Simulation summary

Al<sub>3</sub>P<sub>2</sub>Sb [#156] by PBEsol -> ΔE<sub>f</sub> -0.35 eV per atom
smithsonite (ZnCO3) [R-3c] by PBE (remark: doubtful: it includes the strain energy of another functional's geometry) -> ΔE<sub>f</sub> -1.42 eV per atom; vs expt.: formation enthalpy -812.78 kJ/mol (smithsonite, 298 K)
MoRu<sub>2</sub>Al [#225] by r2SCAN -> ΔE<sub>f</sub> -0.36 eV per atom
NaCl-type silver monoiodide by PBEsol -> ΔE<sub>f</sub> -0.30 eV per atom; vs expt.: AgI (phase not stated): formation enthalpy -62.3 kJ/mol, or -0.323 eV/atom (298 K)